AlFe₃Mo₃Ge (Pm) by GGA-PBE => mean bond length between the Al site and its 12 nearest neighbours 2.711 angstrom